Q: What does ωB97M-V/SMD//B3LYP-D4 give for B–O bond breaking by HF₂⁻(aq) in the B(OH)₂-OSi(OH)₃ cluster model of borosilicate glass (6 further explicit waters, etchant at 1 mol/L, associative path) (remark: this method missed its lab check)?
A: The gas-phase electronic part of the Gibbs energy barrier at 25 °C is -62.5 kJ/mol, the continuum solvation part of the Gibbs energy barrier at 25 °C is 27.9 kJ/mol, the zero-point part of the Gibbs energy barrier at 25 °C is 11.2 kJ/mol, the thermal enthalpy part of the Gibbs energy barrier at 25 °C is -2.2 kJ/mol and the entropic (-TΔS) part of the Gibbs energy barrier at 25 °C is 59.1 kJ/mol.

Q: What does ωB97M-V/SMD//B3LYP-D4 give for wet etching of the Si-N bond of SiF₂-NH in ring cluster SiF₂NH(SiH₂NH) (silicon nitride model) by water (3 further explicit waters, in pure water, associative path) (remark: this method missed its lab check; ωB97M-V's Si-N barriers are far below those from measured etch rates)?
A: The gas-phase electronic part of the Gibbs energy barrier at 25 °C is 18.7 kJ/mol, the continuum solvation part of the Gibbs energy barrier at 25 °C is -34.7 kJ/mol, the zero-point part of the Gibbs energy barrier at 25 °C is -1.4 kJ/mol, the thermal enthalpy part of the Gibbs energy barrier at 25 °C is -2.8 kJ/mol and the entropic (-TΔS) part of the Gibbs energy barrier at 25 °C is 47.8 kJ/mol.

Q: What does ωB97M-V/SMD//B3LYP-D4 give for aqueous H₂O₂ oxidation, with HCl participating, of the Ge–Si bond in a cluster mimicking SiGe (Ge(SiH₃)₃-SiH₃) (3 further explicit waters, etchant at 1 mol/L, its parts already together, one-step oxidation) (remark: this method missed its lab check; ωB97M-V's barriers for Ge and SiGe are far above those from measured etch rates)?
A: The gas-phase electronic part of the Gibbs energy barrier at 25 °C is 63.9 kJ/mol, the continuum solvation part of the Gibbs energy barrier at 25 °C is 20.0 kJ/mol, the zero-point part of the Gibbs energy barrier at 25 °C is -1.2 kJ/mol, the thermal enthalpy part of the Gibbs energy barrier at 25 °C is 0.7 kJ/mol and the entropic (-TΔS) part of the Gibbs energy barrier at 25 °C is 53.7 kJ/mol.

Task: estimate the ωB97M-V/SMD//B3LYP-D4 result for F⁻ attack on an In(OH)F(H₂O)-OIn(OH)₂(H₂O) cluster representing In₂O₃ with In–O bond rupture in aqueous medium (3 further explicit waters, etchant at 1 mol/L, a path on which the metal first binds the new group) (remark: this method missed its lab check; the metal has fewer neighbors than in many solids, so may react far more easily than its film; the metal may hold too few waters; ωB97M-V's barriers on metals are below measured ones; forms with a further bridge, which can be much lower, were left out).
Answer: gas-phase electronic part of the Gibbs energy barrier at 25 °C 40.7 kJ/mol, continuum solvation part of the Gibbs energy barrier at 25 °C 1.7 kJ/mol, zero-point part of the Gibbs energy barrier at 25 °C -4.4 kJ/mol, thermal enthalpy part of the Gibbs energy barrier at 25 °C -0.1 kJ/mol and entropic (-TΔS) part of the Gibbs energy barrier at 25 °C -1.4 kJ/mol

Task: estimate the ωB97M-V/SMD//B3LYP-D4 result for the Ge-Ge bond-breaking attack of OH⁻(aq) on the Ge(OH)F₂-GeH₃ cluster model of germanium (3 further explicit waters, etchant at 1 mol/L, associative path) (remark: this method missed its lab check; ωB97M-V's barriers for Ge and SiGe are far above those from measured etch rates).
Answer: gas-phase electronic part of the Gibbs energy barrier at 25 °C 104.4 kJ/mol, continuum solvation part of the Gibbs energy barrier at 25 °C 47.5 kJ/mol, zero-point part of the Gibbs energy barrier at 25 °C -21.4 kJ/mol, thermal enthalpy part of the Gibbs energy barrier at 25 °C -0.4 kJ/mol and entropic (-TΔS) part of the Gibbs energy barrier at 25 °C -1.5 kJ/mol

Task: estimate the ωB97M-V/SMD//B3LYP-D4 result for Hf–O bond cleavage in HfF₃-OHf(OH)₃ (a cluster model of HfO₂) by H₂O₂ in aqueous solution with the reagent's O–O bond left intact (3 further explicit waters, etchant at 1 mol/L, a path on which the metal first binds the new group) (remark: this method missed its lab check; the metal has fewer neighbors than in many solids, so may react far more easily than its film; the metal may hold too few waters; ωB97M-V's barriers on metals are below measured ones; forms with a further bridge, which can be much lower, were left out).
Answer: gas-phase electronic part of the Gibbs energy barrier at 25 °C 78.9 kJ/mol, continuum solvation part of the Gibbs energy barrier at 25 °C -19.8 kJ/mol, zero-point part of the Gibbs energy barrier at 25 °C 1.0 kJ/mol, thermal enthalpy part of the Gibbs energy barrier at 25 °C -4.8 kJ/mol and entropic (-TΔS) part of the Gibbs energy barrier at 25 °C 10.1 kJ/mol

Task: estimate the ωB97M-V/SMD//B3LYP-D4 result for the rupture of the Si–Cl bond of the post-halogen-etch silicon model cluster Si(SiH₃)₃–Cl by HF(aq) (no further explicit waters, etchant at 1 mol/L, direct path with no adduct) (remark: this method missed its lab check).
Answer: gas-phase electronic part of the Gibbs energy barrier at 25 °C 109.3 kJ/mol, continuum solvation part of the Gibbs energy barrier at 25 °C 11.0 kJ/mol, zero-point part of the Gibbs energy barrier at 25 °C 2.1 kJ/mol, thermal enthalpy part of the Gibbs energy barrier at 25 °C -2.1 kJ/mol and entropic (-TΔS) part of the Gibbs energy barrier at 25 °C 32.1 kJ/mol

Task: estimate the ωB97M-V/SMD//B3LYP-D4 result for the aqueous cleavage of the Si-O bond of Si(OH)3-OB(OH)3⁻ (a cluster model of borosilicate glass) by HF with H3PO4 (3 further explicit waters, etchant at 1 mol/L, its parts already together, associative path) (remark: this method missed its lab check).
Answer: gas-phase electronic part of the Gibbs energy barrier at 25 °C 1.8 kJ/mol, continuum solvation part of the Gibbs energy barrier at 25 °C 40.6 kJ/mol, zero-point part of the Gibbs energy barrier at 25 °C 4.7 kJ/mol, thermal enthalpy part of the Gibbs energy barrier at 25 °C -3.7 kJ/mol and entropic (-TΔS) part of the Gibbs energy barrier at 25 °C 10.4 kJ/mol

Task: estimate the ωB97M-V/SMD//B3LYP-D4 result for the nucleophilic cleavage by F⁻ of the Si–N bond in the SiF₃-NHSiF₃ cluster model of Si3N4 in aqueous media (3 further explicit waters, etchant at 1 mol/L, associative path) (remark: this method missed its lab check; ωB97M-V's Si-N barriers are far below those from measured etch rates).
Answer: gas-phase electronic part of the Gibbs energy barrier at 25 °C 142.8 kJ/mol, continuum solvation part of the Gibbs energy barrier at 25 °C -89.4 kJ/mol, zero-point part of the Gibbs energy barrier at 25 °C -7.4 kJ/mol, thermal enthalpy part of the Gibbs energy barrier at 25 °C -9.1 kJ/mol and entropic (-TΔS) part of the Gibbs energy barrier at 25 °C 20.1 kJ/mol

Q: What does ωB97M-V/SMD//B3LYP-D4 give for F⁻ attack on a ScF₂(H₂O)-NHSc(OH)₂(H₂O) cluster representing ScN with Sc–N bond rupture in aqueous medium (3 further explicit waters, etchant at 1 mol/L, a path on which the metal first binds the new group) (remark: this method missed its lab check; the metal has fewer neighbors than in many solids, so may react far more easily than its film; the metal may hold too few waters; ωB97M-V's barriers on metals are below measured ones; forms with a further bridge, which can be much lower, were left out)?
A: The gas-phase electronic part of the Gibbs energy barrier at 25 °C is 71.9 kJ/mol, the continuum solvation part of the Gibbs energy barrier at 25 °C is -16.5 kJ/mol, the zero-point part of the Gibbs energy barrier at 25 °C is -6.4 kJ/mol, the thermal enthalpy part of the Gibbs energy barrier at 25 °C is 1.0 kJ/mol and the entropic (-TΔS) part of the Gibbs energy barrier at 25 °C is -2.7 kJ/mol.

Task: estimate the ωB97M-V/SMD//B3LYP-D4 result for cleavage of the SiF₂-Si back bond (the Si-Si bond) by water with NH₃ as helper on an edge of a ten-atom Si cluster capped with H, representing a Si(100) face, in aqueous solution (3 further explicit waters, etchant at 1 mol/L, associative path) (remark: this method missed its lab check).
Answer: gas-phase electronic part of the Gibbs energy barrier at 25 °C -57.4 kJ/mol, continuum solvation part of the Gibbs energy barrier at 25 °C 17.1 kJ/mol, zero-point part of the Gibbs energy barrier at 25 °C 10.3 kJ/mol, thermal enthalpy part of the Gibbs energy barrier at 25 °C -1.0 kJ/mol and entropic (-TΔS) part of the Gibbs energy barrier at 25 °C 60.1 kJ/mol

Q: What does ωB97M-V/SMD//B3LYP-D4 give for the aqueous cleavage of the Si-O bond of Si(OH)3-OH by water (1 further explicit water, in pure water, associative path) (remark: this method missed its lab check)?
A: The gas-phase electronic part of the Gibbs energy barrier at 25 °C is 39.6 kJ/mol, the continuum solvation part of the Gibbs energy barrier at 25 °C is 19.4 kJ/mol, the zero-point part of the Gibbs energy barrier at 25 °C is 5.8 kJ/mol, the thermal enthalpy part of the Gibbs energy barrier at 25 °C is -6.7 kJ/mol and the entropic (-TΔS) part of the Gibbs energy barrier at 25 °C is 48.3 kJ/mol.

Task: estimate the ωB97M-V/SMD//B3LYP-D4 result for the H₃PO₄/H₃O⁺ pathway for Si–O cleavage of the SiO_xN_y model cluster Si(NH₂)₃-OSiH₃ in water (3 further explicit waters, etchant at 1 mol/L, its parts already together, associative path) (remark: this method missed its lab check; probably overstates the barrier, as another protonated group would leave first).
Answer: gas-phase electronic part of the Gibbs energy barrier at 25 °C 137.1 kJ/mol, continuum solvation part of the Gibbs energy barrier at 25 °C -60.6 kJ/mol, zero-point part of the Gibbs energy barrier at 25 °C -2.3 kJ/mol, thermal enthalpy part of the Gibbs energy barrier at 25 °C -2.7 kJ/mol and entropic (-TΔS) part of the Gibbs energy barrier at 25 °C 5.1 kJ/mol

Task: estimate the ωB97M-V/SMD//B3LYP-D4 result for the aqueous cleavage of the Si-Si bond of SiF3-SiH2PH2 (a cluster model of phosphorus-doped silicon) by water (3 further explicit waters, in pure water, associative path) (remark: this method missed its lab check).
Answer: gas-phase electronic part of the Gibbs energy barrier at 25 °C 76.6 kJ/mol, continuum solvation part of the Gibbs energy barrier at 25 °C -30.2 kJ/mol, zero-point part of the Gibbs energy barrier at 25 °C 0.0 kJ/mol, thermal enthalpy part of the Gibbs energy barrier at 25 °C -0.1 kJ/mol and entropic (-TΔS) part of the Gibbs energy barrier at 25 °C 44.1 kJ/mol

Q: What does ωB97M-V/SMD//B3LYP-D4 give for the aqueous oxidation of the Si-P bond of SiH2(OH)-PH2 (a cluster model of phosphorus-doped silicon) by H2O2 with HF (3 further explicit waters, etchant at 1 mol/L, its parts already together, multistep oxidation) (remark: this method missed its lab check)?
A: The gas-phase electronic part of the Gibbs energy barrier at 25 °C is 35.8 kJ/mol, the continuum solvation part of the Gibbs energy barrier at 25 °C is 16.6 kJ/mol, the zero-point part of the Gibbs energy barrier at 25 °C is -2.4 kJ/mol, the thermal enthalpy part of the Gibbs energy barrier at 25 °C is 3.1 kJ/mol and the entropic (-TΔS) part of the Gibbs energy barrier at 25 °C is 42.8 kJ/mol.

Task: estimate the ωB97M-V/SMD//B3LYP-D4 result for the hydrolytic cleavage in water of the silicon–chlorine bond on a halogen-etched silicon surface modeled as a Si(SiH₃)₃–Cl cluster (1 further explicit water, in pure water, direct path with no adduct) (remark: this method missed its lab check; rough, as its top isn't a saddle; a lower path may exist).
Answer: gas-phase electronic part of the Gibbs energy barrier at 25 °C 256.0 kJ/mol, continuum solvation part of the Gibbs energy barrier at 25 °C -215.8 kJ/mol, zero-point part of the Gibbs energy barrier at 25 °C 7.1 kJ/mol, thermal enthalpy part of the Gibbs energy barrier at 25 °C -3.1 kJ/mol and entropic (-TΔS) part of the Gibbs energy barrier at 25 °C 40.1 kJ/mol

Task: estimate the ωB97M-V/SMD//B3LYP-D4 result for the aqueous cleavage of the Si-N bond of Si(NHSiH3)(NH2)2-NH2 (a cluster model of silicon nitride) by water (helped by NH3) (3 further explicit waters, etchant at 1 mol/L, associative path) (remark: this method missed its lab check; ωB97M-V's Si-N barriers are far below those from measured etch rates).
Answer: gas-phase electronic part of the Gibbs energy barrier at 25 °C 7.6 kJ/mol, continuum solvation part of the Gibbs energy barrier at 25 °C -12.6 kJ/mol, zero-point part of the Gibbs energy barrier at 25 °C 11.8 kJ/mol, thermal enthalpy part of the Gibbs energy barrier at 25 °C -7.9 kJ/mol and entropic (-TΔS) part of the Gibbs energy barrier at 25 °C 69.9 kJ/mol

Task: estimate the ωB97M-V/SMD//B3LYP-D4 result for the aqueous reaction of NH₃ with Si(NHSiH₃)₃–NH₂ (a molecular model of silicon nitride) to cleave the Si–N linkage (3 further explicit waters, etchant at 1 mol/L, associative path) (remark: this method missed its lab check; ωB97M-V's Si-N barriers are far below those from measured etch rates).
Answer: gas-phase electronic part of the Gibbs energy barrier at 25 °C 21.6 kJ/mol, continuum solvation part of the Gibbs energy barrier at 25 °C -26.2 kJ/mol, zero-point part of the Gibbs energy barrier at 25 °C 11.9 kJ/mol, thermal enthalpy part of the Gibbs energy barrier at 25 °C -8.9 kJ/mol and entropic (-TΔS) part of the Gibbs energy barrier at 25 °C 74.6 kJ/mol

Q: What does ωB97M-V/SMD//B3LYP-D4 give for the aqueous cleavage of the Si-Sn bond of SiH2(OH)-SnH3 (a cluster model of SiGeSn) by HF2⁻ (3 further explicit waters, etchant at 1 mol/L, associative path) (remark: this method missed its lab check; rough, as its top isn't a saddle)?
A: The gas-phase electronic part of the Gibbs energy barrier at 25 °C is -77.6 kJ/mol, the continuum solvation part of the Gibbs energy barrier at 25 °C is 60.5 kJ/mol, the zero-point part of the Gibbs energy barrier at 25 °C is 9.9 kJ/mol, the thermal enthalpy part of the Gibbs energy barrier at 25 °C is 3.0 kJ/mol and the entropic (-TΔS) part of the Gibbs energy barrier at 25 °C is 46.0 kJ/mol.

Q: What does ωB97M-V/SMD//B3LYP-D4 give for the Hf–O bond-breaking reaction between HF₂⁻ and Hf(OSiH₃)₂(OH)-OSiH₃ (hafnium silicate in the cluster approximation) under aqueous conditions (3 further explicit waters, etchant at 1 mol/L, a path on which the metal first binds the new group) (remark: this method missed its lab check; the metal has fewer neighbors than in many solids, so may react far more easily than its film; the metal may hold too few waters; ωB97M-V's barriers on metals are below measured ones; forms with a further bridge, which can be much lower, were left out)?
A: The gas-phase electronic part of the Gibbs energy barrier at 25 °C is 46.6 kJ/mol, the continuum solvation part of the Gibbs energy barrier at 25 °C is 23.1 kJ/mol, the zero-point part of the Gibbs energy barrier at 25 °C is -5.6 kJ/mol, the thermal enthalpy part of the Gibbs energy barrier at 25 °C is -0.3 kJ/mol and the entropic (-TΔS) part of the Gibbs energy barrier at 25 °C is 0.2 kJ/mol.

Task: estimate the ωB97M-V/SMD//B3LYP-D4 result for the aqueous-phase reaction Si(OH)₃-Si(SiH₃)(GeH₃)₂ + F⁻ (Si–Si cleavage, SiGe cluster model) (3 further explicit waters, etchant at 1 mol/L, associative path) (remark: this method missed its lab check).
Answer: gas-phase electronic part of the Gibbs energy barrier at 25 °C -135.7 kJ/mol, continuum solvation part of the Gibbs energy barrier at 25 °C 86.8 kJ/mol, zero-point part of the Gibbs energy barrier at 25 °C 18.7 kJ/mol, thermal enthalpy part of the Gibbs energy barrier at 25 °C -6.5 kJ/mol and entropic (-TΔS) part of the Gibbs energy barrier at 25 °C 73.1 kJ/mol

Task: estimate the ωB97M-V/SMD//B3LYP-D4 result for the O–O-preserving pathway for Nb–N cleavage by H₂O₂(aq) in a NbO(OH)₂-NHNbO(OH)₂ cluster representing the oxidized surface of niobium nitride (3 further explicit waters, etchant at 1 mol/L, a path on which the metal first binds the new group) (remark: this method missed its lab check; the metal has fewer neighbors than in many solids, so may react far more easily than its film; the metal may hold too few waters; ωB97M-V's barriers on metals are below measured ones; forms with a further bridge, which can be much lower, were left out).
Answer: gas-phase electronic part of the Gibbs energy barrier at 25 °C 31.2 kJ/mol, continuum solvation part of the Gibbs energy barrier at 25 °C -6.3 kJ/mol, zero-point part of the Gibbs energy barrier at 25 °C -15.6 kJ/mol, thermal enthalpy part of the Gibbs energy barrier at 25 °C 1.3 kJ/mol and entropic (-TΔS) part of the Gibbs energy barrier at 25 °C -3.1 kJ/mol

Task: estimate the ωB97M-V/SMD//B3LYP-D4 result for the aqueous cleavage of the Ge-Si bond of GeH2(SiH3)-SiH3 (a cluster model of SiGe) by water (6 further explicit waters, in pure water, direct path with no adduct) (remark: this method missed its lab check; rough, as its top isn't a saddle; ωB97M-V's barriers for Ge and SiGe are far above those from measured etch rates).
Answer: gas-phase electronic part of the Gibbs energy barrier at 25 °C 221.2 kJ/mol, continuum solvation part of the Gibbs energy barrier at 25 °C -76.4 kJ/mol, zero-point part of the Gibbs energy barrier at 25 °C -2.0 kJ/mol, thermal enthalpy part of the Gibbs energy barrier at 25 °C -1.5 kJ/mol and entropic (-TΔS) part of the Gibbs energy barrier at 25 °C 49.8 kJ/mol

Q: What does ωB97M-V/SMD//B3LYP-D4 give for hydrolysis of the Sn–O bond in the SnO₂ cluster model Sn(OH)₃-OSn(OH)₃ by H2O in aqueous solution (3 further explicit waters, in pure water, hydrolysis) (remark: this method missed its lab check; the metal has fewer neighbors than in many solids, so may react far more easily than its film; the metal may hold too few waters; ωB97M-V's barriers on metals are below measured ones; forms with a further bridge, which can be much lower, were left out)?
A: The gas-phase electronic part of the Gibbs energy barrier at 25 °C is 28.9 kJ/mol, the continuum solvation part of the Gibbs energy barrier at 25 °C is 13.9 kJ/mol, the zero-point part of the Gibbs energy barrier at 25 °C is 1.4 kJ/mol and the entropic (-TΔS) part of the Gibbs energy barrier at 25 °C is 5.8 kJ/mol.

Task: estimate the ωB97M-V/SMD//B3LYP-D4 result for the aqueous cleavage of the Si-As bond of SiF3-AsH2 (a cluster model of arsenic-doped silicon) by water (3 further explicit waters, in pure water, associative path) (remark: this method missed its lab check).
Answer: gas-phase electronic part of the Gibbs energy barrier at 25 °C 55.9 kJ/mol, continuum solvation part of the Gibbs energy barrier at 25 °C -39.3 kJ/mol, zero-point part of the Gibbs energy barrier at 25 °C -5.6 kJ/mol, thermal enthalpy part of the Gibbs energy barrier at 25 °C -1.5 kJ/mol and entropic (-TΔS) part of the Gibbs energy barrier at 25 °C 46.0 kJ/mol

Task: estimate the ωB97M-V/SMD//B3LYP-D4 result for the aqueous oxidation of the Ge-Si bond of Ge(OH)2F-SiH3 (a cluster model of SiGe) by HO2⁻ (3 further explicit waters, etchant at 1 mol/L, multistep oxidation) (remark: this method missed its lab check; another path, with a much lower barrier, may be taken instead; ωB97M-V's barriers for Ge and SiGe are far above those from measured etch rates).
Answer: gas-phase electronic part of the Gibbs energy barrier at 25 °C 29.3 kJ/mol, continuum solvation part of the Gibbs energy barrier at 25 °C 9.2 kJ/mol, zero-point part of the Gibbs energy barrier at 25 °C -1.8 kJ/mol, thermal enthalpy part of the Gibbs energy barrier at 25 °C -3.5 kJ/mol and entropic (-TΔS) part of the Gibbs energy barrier at 25 °C 6.3 kJ/mol

Q: What does ωB97M-V/SMD//B3LYP-D4 give for the aqueous cleavage of the Si-N bond of Si(OPO(OH)2)(OH)2-NHSiH3 (a cluster model of nitride in phosphoric acid) by OH⁻ with N(CH3)4⁺ (3 further explicit waters, etchant at 1 mol/L, its parts already together, associative path) (remark: this method missed its lab check; ωB97M-V's Si-N barriers are far below those from measured etch rates)?
A: The gas-phase electronic part of the Gibbs energy barrier at 25 °C is 147.0 kJ/mol, the continuum solvation part of the Gibbs energy barrier at 25 °C is -95.2 kJ/mol, the zero-point part of the Gibbs energy barrier at 25 °C is 4.4 kJ/mol, the thermal enthalpy part of the Gibbs energy barrier at 25 °C is -3.8 kJ/mol and the entropic (-TΔS) part of the Gibbs energy barrier at 25 °C is 8.1 kJ/mol.

Q: What does ωB97M-V/SMD//B3LYP-D4 give for the aqueous cleavage of the Si-Ge bond of Si(OH)2-Ge on an edge of a ten-atom cage cut from silicon and capped with H, as on a (100) face, with Si elsewhere (a cluster model of SiGe) by OH⁻ (3 further explicit waters, etchant at 1 mol/L, associative path) (remark: this method missed its lab check; ωB97M-V's barriers for Ge and SiGe are far above those from measured etch rates)?
A: The gas-phase electronic part of the Gibbs energy barrier at 25 °C is 24.2 kJ/mol, the continuum solvation part of the Gibbs energy barrier at 25 °C is 28.5 kJ/mol, the zero-point part of the Gibbs energy barrier at 25 °C is 0.2 kJ/mol, the thermal enthalpy part of the Gibbs energy barrier at 25 °C is -5.2 kJ/mol and the entropic (-TΔS) part of the Gibbs energy barrier at 25 °C is 12.7 kJ/mol.

Q: What does ωB97M-V/SMD//B3LYP-D4 give for the aqueous cleavage of the Si-Si bond of SiH(OH)-SiH₂ in the ring SiH(OH)(SiH₂)₅ (a cluster model of amorphous silicon) by OH⁻ (3 further explicit waters, etchant at 1 mol/L, associative path) (remark: this method missed its lab check)?
A: The gas-phase electronic part of the Gibbs energy barrier at 25 °C is 26.8 kJ/mol, the continuum solvation part of the Gibbs energy barrier at 25 °C is 20.8 kJ/mol, the zero-point part of the Gibbs energy barrier at 25 °C is 0.4 kJ/mol, the thermal enthalpy part of the Gibbs energy barrier at 25 °C is -4.5 kJ/mol and the entropic (-TΔS) part of the Gibbs energy barrier at 25 °C is 10.4 kJ/mol.

Task: estimate the ωB97M-V/SMD//B3LYP-D4 result for the cleavage of the Sc–N bond by aqueous OH⁻ in the Sc(OH)F(H₂O)-NHSc(OH)₂(H₂O) cluster model of ScN (3 further explicit waters, etchant at 1 mol/L, hydrolysis) (remark: this method missed its lab check; the metal has fewer neighbors than in many solids, so may react far more easily than its film; the metal may hold too few waters; ωB97M-V's barriers on metals are below measured ones; forms with a further bridge, which can be much lower, were left out).
Answer: gas-phase electronic part of the Gibbs energy barrier at 25 °C 75.3 kJ/mol, continuum solvation part of the Gibbs energy barrier at 25 °C -24.2 kJ/mol, zero-point part of the Gibbs energy barrier at 25 °C -6.9 kJ/mol, thermal enthalpy part of the Gibbs energy barrier at 25 °C 0.8 kJ/mol and entropic (-TΔS) part of the Gibbs energy barrier at 25 °C -1.7 kJ/mol

Task: estimate the ωB97M-V/SMD//B3LYP-D4 result for acidic Si–O hydrolysis (cluster: Si(OSiH₃)₂(OH)-OH, model for: SiO₂, etchant: aq. H₃O⁺) (3 further explicit waters, etchant at 1 mol/L, associative path) (remark: this method missed its lab check; probably too high, as the hydronium must stay beside the bond).
Answer: gas-phase electronic part of the Gibbs energy barrier at 25 °C -35.7 kJ/mol, continuum solvation part of the Gibbs energy barrier at 25 °C 43.8 kJ/mol, zero-point part of the Gibbs energy barrier at 25 °C 8.1 kJ/mol, thermal enthalpy part of the Gibbs energy barrier at 25 °C -0.4 kJ/mol and entropic (-TΔS) part of the Gibbs energy barrier at 25 °C 56.1 kJ/mol

Q: What does ωB97M-V/SMD//B3LYP-D4 give for the aqueous cleavage of the Si-H bond of Si(OSiH3)(SiH3)2-H (a cluster model of silicon's native oxide) by HF with H3O⁺ (3 further explicit waters, etchant at 1 mol/L, its parts already together, associative path) (remark: this method missed its lab check)?
A: The gas-phase electronic part of the Gibbs energy barrier at 25 °C is 57.0 kJ/mol, the continuum solvation part of the Gibbs energy barrier at 25 °C is -39.3 kJ/mol, the zero-point part of the Gibbs energy barrier at 25 °C is 6.6 kJ/mol, the thermal enthalpy part of the Gibbs energy barrier at 25 °C is -0.9 kJ/mol and the entropic (-TΔS) part of the Gibbs energy barrier at 25 °C is 58.8 kJ/mol.